Calculated properties

HSE06 gives NiCu2Pt6WMo2 (Amm2, No. 38) a calculated band-gap energy of 0.00 eV.
r2SCAN predicts that CuBaAs (I4_1md, No. 109) has a lattice parameter a of 4.464 angstrom and a cell parameter along the c axis of 14.99 angstrom.